Ag₂Cr₂PdS₆ (space group C2/m) | r2SCAN | average atomic basin volume of silver from Bader analysis: 26.1 Å^3 | average atomic basin volume of palladium from Bader analysis: 13.6 Å^3 | average atomic basin volume of chromium from Bader analysis: 9.5 Å^3 | average atomic basin volume of sulfur from Bader analysis: 23.4 Å^3
Al₅HfNi₂ (space group I4/mmm) | r2SCAN | wavelength of the dip in reflectivity: 470 nm | reflectance R(λ_dip): 46 %
Cd₃SSe₂ (space group Cc) | r²SCAN+rVV10 | average atomic basin volume of cadmium from Bader analysis: 21.6 Å^3 | average atomic basin volume of selenium from Bader analysis: 34.2 Å^3 | average atomic basin volume of sulfur from Bader analysis: 30.0 Å^3
C₂₁H₁₃N₃O₂ (space group P-1) | r²SCAN+rVV10 | 2p orbital population per C atom (occupied states): 2.7 | centre of gravity of the occupied C 2p states with respect to the top of the valence band: -5.03 eV | 1s orbital population per H atom (occupied states): 0.7 | centre of gravity of the occupied H 1s states with respect to the top of the valence band: -5.85 eV | 2p orbital population per O atom (occupied states): 4.6 | centre of gravity of the occupied O 2p states with respect to the top of the valence band: -3.45 eV
HgK₄Sb₂ (space group R-3m) | r²SCAN+rVV10 | average net Bader charge per K atom: 0.76 e | average net Bader charge per Hg atom: -0.54 e | average net Bader charge per Sb atom: -1.25 e
F₃OOs (space group P2₁2₁2₁) | r2SCAN | bulk-to-shear modulus ratio: 1.18 | longitudinal sound velocity: 3.73 km/s | vt: 2.36 km/s | average speed of sound: 2.59 km/s | θ_Debye: 336 K | lower limit of lattice thermal conductivity: 0.89 W/m-K
Ba₃Bi₄Zn₂ (space group C2/m) | r²SCAN+rVV10 | average atomic basin volume of barium from Bader analysis: 30.0 Å^3 | average atomic basin volume of zinc from Bader analysis: 20.7 Å^3 | average atomic basin volume of bismuth from Bader analysis: 43.2 Å^3
CrCuF₆Li (space group C2/c) | HSE06 | computed minimum vertical gap between the valence and conduction bands: 3.87 eV